First-principles data

Formula  Symmetry  Theory  Result
Mg$_{3}$WO$_{6}$  R$\bar{3}$  DFT-HSE06  lattice constant a 8.611 Å; lattice constant c 10.17 Å
MgCd4Se2Te3  R3m  DFT-HSE06  lattice constant a 4.508 Å; lattice constant c 55.21 Å; density 5.202 g/cm³; mean distance to the nearest neighbour 2.732 Å; shortest distance between two atoms 2.658 Å